Calculated properties

Within PBEsol, trigonal CdTiSO6 (space group P312) is found to have a ΔEf of -1.70 eV per atom. Within PBEsol+D3(BJ), SrZn2P2 (space group P-3m1) (at 3 GPa) is found to have a me* of 0.32 m_0.